First-principles data

Compound; Symmetry; Case; Theory; Electronic density of states near the Fermi level (within about 0.4 eV) [states/eV per atom]
tetragonal TaMoN; No. 129; Se on the N site (Se_N), doped with 6.25% selenium; mBEEF; 0.291